wurtzite AlN [P63mc], Se on N's site, charge -1, no free-carrier scattering, averaged over directions
functional: PBEsol (partly with r2SCAN force constants) + T-matrix and Boltzmann transport
remark: the same calculation in r2SCAN missed its lab check on dopants that give free carriers; the defect's scattering is probably a little low
κ_lat(300 K) at a defect concentration of 1×10¹⁷ cm⁻³: 311 W m⁻¹ K⁻¹
κph (T = 300 K, n_def = 1 × 10¹⁸ cm⁻³): 298 W m⁻¹ K⁻¹
κph (T = 300 K, n_def = 1 × 10¹⁹ cm⁻³): 229 W m⁻¹ K⁻¹
lattice thermal conductivity (LTC) with 1 × 10^20 defects/cm^3 at T = 300 K: 103 W m⁻¹ K⁻¹
phonon heat conductivity for 1 × 10²¹ defects per cubic centimeter at 300 K: 32.7 W m⁻¹ K⁻¹

gaseous SeOF2, name: difluorooxoselenium
functional: binary-encounter-Bethe (BEB) theory on Hartree-Fock orbitals with an ωB97M-V threshold
remark: not checked against measurements
total electron-impact ionization cross section at the peak: 5.97 Å²
electron energy E_max at peak ionization cross section: 106 eV

dimolybdenum nitride (Mo2N) [I41/amd, no. 141], random distribution of nitrogen vacancies, c = 12.0/100 per lattice site, or 36% relative to N sites only, static ions, directional average
functional: r2SCAN + Kubo-Greenwood on PBEsol geometries
remark: not checked against measurements; the perfect host distorts too; even the perfect host changes shape in PBEsol, so it may not keep this structure; a cell changed shape, which a film might not allow
residual resistivity ρ0: 81.5 μΩ cm
residual resistivity per unit defect concentration: 6.8 μΩ cm per % of sites

isolated Mo adatom on Ru(0001) with 25% Ge in the top layer
functional: PBEsol
remark: the added element's arrangement is assumed
distance to the closest Ru atom at the transition state for the easiest surface hop: 2.21 Å
vertical distance above the clean surface's outermost atom at the saddle of the minimum-barrier hop: 1.46 Å
Bader charge at the saddle point of the lowest-barrier hop: 0.43 e
adatom spin moment magnitude (Hirshfeld) at the lowest-barrier hopping saddle point: 0.00 Bohr magnetons